## Rb2CrSe3 (Cmcm)
r2SCAN+rVV10 results
size of the Cr NMR quadrupolar coupling CQ: 19.4 MHz
Cr NQR frequency ν_NQR (highest line): 9.71 MHz

## CaLuCuSe2S (Cmcm)
r²SCAN results
size of the Lu NMR quadrupolar coupling CQ: 164 MHz
Lu NQR frequency ν_NQR (highest line): 35.1 MHz
EFG tensor eigenvalue Vzz for Cu: 0.30 ×10²¹ V/m²
quadrupole asymmetry parameter for copper: 0.50
size of the Cu NMR quadrupolar coupling CQ: 1.58 MHz
Cu NQR frequency ν_NQR (highest line): 0.821 MHz

## CaPd4Ag8 (I4/mmm)
r²SCAN results
size of the Pd NMR quadrupolar coupling CQ: 75.1 MHz
Pd NQR frequency ν_NQR (highest line): 20.8 MHz

## KGaUCl6 (P-31c)
r2SCAN+U results
size of the Ga NMR quadrupolar coupling CQ: 3.13 MHz
Ga NQR frequency ν_NQR (highest line): 1.56 MHz
EFG tensor eigenvalue Vzz for Cl: -3.69 ×10²¹ V/m²
quadrupole asymmetry parameter for chlorine: 0.86
size of the Cl NMR quadrupolar coupling CQ: 7.30 MHz
Cl NQR frequency ν_NQR (highest line): 4.07 MHz

## BaSrNi (C2/m)
r2SCAN+rVV10 results
size of the Sr NMR quadrupolar coupling CQ: 34.1 MHz
Sr NQR frequency ν_NQR (highest line): 5.55 MHz
EFG tensor eigenvalue Vzz for Ni: 1.49 ×10²¹ V/m²
quadrupole asymmetry parameter for nickel: 0.88
size of the Ni NMR quadrupolar coupling CQ: 5.85 MHz
Ni NQR frequency ν_NQR (highest line): 3.28 MHz

## EuNi2As2 (I4/mmm)
r²SCAN results
size of the Ni NMR quadrupolar coupling CQ: 5.54 MHz
Ni NQR frequency ν_NQR (highest line): 2.77 MHz
EFG tensor eigenvalue Vzz for As: 15.4 ×10²¹ V/m²
quadrupole asymmetry parameter for arsenic: 0.00
size of the As NMR quadrupolar coupling CQ: 116 MHz
As NQR frequency ν_NQR (highest line): 57.9 MHz

## MgMn4GaC2 (P-6m2)
r²SCAN results
size of the Ga NMR quadrupolar coupling CQ: 40.9 MHz
Ga NQR frequency ν_NQR (highest line): 20.5 MHz
EFG tensor eigenvalue Vzz for C: 0.47 ×10²¹ V/m²
quadrupole asymmetry parameter for carbon: 0.00

## Y4GaSe2S (P2/m)
r²SCAN results
size of the S NMR quadrupolar coupling CQ: 2.41 MHz
S NQR frequency ν_NQR (highest line): 1.25 MHz

## SrThNb2O8 (I-4)
r²SCAN results
size of the Th NMR quadrupolar coupling CQ: 969 MHz
Th NQR frequency ν_NQR (highest line): 291 MHz

## CsRbKSb (P-3m1)
r2SCAN+rVV10 results
size of the Rb NMR quadrupolar coupling CQ: 7.40 MHz
Rb NQR frequency ν_NQR (highest line): 3.70 MHz
EFG tensor eigenvalue Vzz for K: 3.90 ×10²¹ V/m²
quadrupole asymmetry parameter for potassium: 0.00
size of the K NMR quadrupolar coupling CQ: 5.69 MHz
K NQR frequency ν_NQR (highest line): 2.84 MHz

## Mg2PtCu (Pmmm)
r²SCAN results
size of the Cu NMR quadrupolar coupling CQ: 7.29 MHz
Cu NQR frequency ν_NQR (highest line): 3.66 MHz

## Y3ZnS2 (Immm)
r²SCAN results
size of the S NMR quadrupolar coupling CQ: 0.632 MHz
S NQR frequency ν_NQR (highest line): 0.355 MHz

## Ca2CrVO6 (P2_1/c)
r2SCAN+U results
size of the Cr NMR quadrupolar coupling CQ: 1.05 MHz
Cr NQR frequency ν_NQR (highest line): 0.532 MHz
EFG tensor eigenvalue Vzz for V: -0.71 ×10²¹ V/m²
quadrupole asymmetry parameter for vanadium: 0.31
size of the V NMR quadrupolar coupling CQ: 0.889 MHz
V NQR frequency ν_NQR (highest line): 0.189 MHz

## Ca2MnTcN4 (Pmmn)
r²SCAN results
size of the Mn NMR quadrupolar coupling CQ: 15.4 MHz
Mn NQR frequency ν_NQR (highest line): 4.57 MHz
EFG tensor eigenvalue Vzz for Tc: 3.66 ×10²¹ V/m²
quadrupole asymmetry parameter for technetium: 0.02
size of the Tc NMR quadrupolar coupling CQ: 11.4 MHz
Tc NQR frequency ν_NQR (highest line): 1.90 MHz

## NaLiNi2F6 (R3)
r2SCAN+U results
size of the Li NMR quadrupolar coupling CQ: 0.057 MHz
Li NQR frequency ν_NQR (highest line): 0.029 MHz

## Tl3PbIn3Br8 (R-3m)
r2SCAN+rVV10 results
size of the In NMR quadrupolar coupling CQ: 25.7 MHz
In NQR frequency ν_NQR (highest line): 4.18 MHz

## YCuGa2Al (I-4m2)
r²SCAN results
size of the Al NMR quadrupolar coupling CQ: 3.84 MHz
Al NQR frequency ν_NQR (highest line): 1.15 MHz

## Pd8In2Ge (Immm)
r²SCAN results
size of the Ge NMR quadrupolar coupling CQ: 44.6 MHz
Ge NQR frequency ν_NQR (highest line): 7.28 MHz

## ZrAuZn (Immm)
r²SCAN results
size of the Zn NMR quadrupolar coupling CQ: 18.7 MHz
Zn NQR frequency ν_NQR (highest line): 5.57 MHz

## ZrTiO4 (zirconium titanate) (Cmmm)
r²SCAN results
size of the Ti NMR quadrupolar coupling CQ: 23.9 MHz
Ti NQR frequency ν_NQR (highest line): 5.11 MHz

## TiCo4Al3 (I4/mmm)
r²SCAN results
size of the Co NMR quadrupolar coupling CQ: 19.8 MHz
Co NQR frequency ν_NQR (highest line): 4.24 MHz

## C26H36CoN2O14 (P-1)
r2SCAN+rVV10 results
size of the Co NMR quadrupolar coupling CQ: 114 MHz
Co NQR frequency ν_NQR (highest line): 23.9 MHz

## Sr8InAl2 (Immm)
r²SCAN results
size of the Al NMR quadrupolar coupling CQ: 3.90 MHz
Al NQR frequency ν_NQR (highest line): 1.06 MHz

## Mg2RuZn (Imm2)
r²SCAN results
size of the Zn NMR quadrupolar coupling CQ: 11.6 MHz
Zn NQR frequency ν_NQR (highest line): 3.26 MHz

## Au2InSb (Amm2)
r²SCAN results
size of the Sb NMR quadrupolar coupling CQ: 74.7 MHz
Sb NQR frequency ν_NQR (highest line): 20.2 MHz

## CsKAgF6 (C2)
r²SCAN results
size of the K NMR quadrupolar coupling CQ: 3.98 MHz
K NQR frequency ν_NQR (highest line): 2.00 MHz
EFG tensor eigenvalue Vzz for Ag: -19.8 ×10²¹ V/m²
quadrupole asymmetry parameter for silver: 0.00

## C4H14GaN (Pnma)
r2SCAN+rVV10 results
size of the Ga NMR quadrupolar coupling CQ: 70.8 MHz
Ga NQR frequency ν_NQR (highest line): 35.4 MHz

## SmSI (R-3m)
r2SCAN+rVV10 results
size of the I NMR quadrupolar coupling CQ: 49.3 MHz
I NQR frequency ν_NQR (highest line): 14.8 MHz

## Ti5GaSb2 (I4/mcm)
r²SCAN results
size of the Sb NMR quadrupolar coupling CQ: 168 MHz
Sb NQR frequency ν_NQR (highest line): 46.5 MHz

## TiPdZn (I4mm)
r²SCAN results
size of the Pd NMR quadrupolar coupling CQ: 8.76 MHz
Pd NQR frequency ν_NQR (highest line): 2.63 MHz
EFG tensor eigenvalue Vzz for Zn: -1.21 ×10²¹ V/m²
quadrupole asymmetry parameter for zinc: 0.00
size of the Zn NMR quadrupolar coupling CQ: 3.56 MHz
Zn NQR frequency ν_NQR (highest line): 1.07 MHz

## Sc3SBr7 (P3m1)
r2SCAN+rVV10 results
size of the S NMR quadrupolar coupling CQ: 0.391 MHz
S NQR frequency ν_NQR (highest line): 0.196 MHz

## C20H16Br2CuN8O8 (P-1)
r2SCAN+rVV10 results
size of the Br NMR quadrupolar coupling CQ: 571 MHz
Br NQR frequency ν_NQR (highest line): 290 MHz